DFT results

Within RPBE, BaHCl (P6₃/mmc, hexagonal) (remark: doubtful: it relaxed to a cell whose proportions differ from the given one's by over 8%) is found to have a formation enthalpy of -1.49 eV/atom.

Within PBEsol+D3(BJ), ZnIn₂SnO₆ (P-6m2, hexagonal) is found to have a formation enthalpy of -1.54 eV/atom.

Within SCAN, TaW₂MoSi₈ (P2/m, monoclinic) (remark: doubtful: it includes the strain energy of another functional's geometry) is found to have a formation enthalpy of -0.33 eV/atom.

Within PET-OMat-S+D3(BJ) (machine-learned potential), SnSSe (P6₃mc, hexagonal) is found to have a formation enthalpy of -0.45 eV/atom.

MnCoNi₆ (P4/mmm, tetragonal) was studied in DFT (PBE), where its formation enthalpy equals -0.05 eV/atom.

InGa₃AlAs₅ (Imm2, orthorhombic) was studied in DFT (PBEsol) (remark: doubtful: it includes the strain energy of another functional's geometry), where its formation enthalpy equals -0.29 eV/atom.

Within DFT (PBEsol), Sn₃GeSi₆ (R3m, rhombohedral) is found to have a formation enthalpy of 0.14 eV/atom.

51R-SiC was studied in DFT (PBE) (remark: doubtful: it includes the strain energy of another functional's geometry), where its formation enthalpy equals -0.27 eV/atom. Experiment gives SiC (phase not stated) a formation enthalpy of -65 kJ/mol, or -0.337 eV/atom (298 K).

B1 YN was studied in DFT (r2SCAN), where its formation enthalpy equals -2.03 eV/atom. In the lab, it shows a formation enthalpy of -71.5 kcal/mol (fcc, 298 K).

Within DFT (PBE), Zn₃HgS₄ (P3m1, trigonal) (remark: doubtful: it includes the strain energy of another functional's geometry) is found to have a formation enthalpy of -0.63 eV/atom.

ScInSiGeO₇ (C2, monoclinic) (C2 ordered phase, 0% dissimilar pairs) was studied in SevenNet-l3i5 (machine-learned potential), where its formation enthalpy equals -2.39 eV/atom.

Within DFT (PBEsol), Hg3PO4Br (P213) is found to have a formation enthalpy of -1.17 eV/atom.

Within DFT (PBEsol), PbSn (P2/c, monoclinic) is found to have a formation enthalpy of 0.05 eV/atom.

Within DFT (r2SCAN), RbMgBi (P4/nmm, tetragonal) is found to have a formation enthalpy of -0.62 eV/atom.

Within DFT (PBEsol), Mg₃SeTe₂ (P3m1, trigonal) is found to have a formation enthalpy of -0.93 eV/atom.

Ta₂Ti₂CN₃ (Pmm2, orthorhombic) was studied in DFT (PBE), where its formation enthalpy equals -1.22 eV/atom.

ScAlN₂ (I-42d, tetragonal) was studied in DFT (r2SCAN), where its formation enthalpy equals -1.66 eV/atom.

Within DFT (PBE), tausonite (SrTiO₃) is found to have a formation enthalpy of -3.16 eV/atom. Experiment gives it a formation enthalpy of -400.9 kcal/mol (298 K).

Within MACE-MPA-0 (machine-learned potential), TiNb2N3 (P-3m1) is found to have a formation enthalpy of -1.24 eV/atom.

Within MACE-MPA-0 (machine-learned potential), HfNb₂N₃ (P-3m1, trigonal) is found to have a formation enthalpy of -1.26 eV/atom.

Within DFT (PBEsol), Ta3WMo3 (R3m) is found to have a formation enthalpy of -0.14 eV/atom.

Pt3Li3ZnSn (Pmm2) was studied in DFT (LDA), where its formation enthalpy equals -0.49 eV/atom.

Ga₂NbSbO₈ (Cm, monoclinic) was studied in DFT (r2SCAN), where its formation enthalpy equals -2.11 eV/atom.

TaCo₁₅Al₄ (P4/mmm, tetragonal) was studied in DFT (PBE), where its formation enthalpy equals -0.20 eV/atom.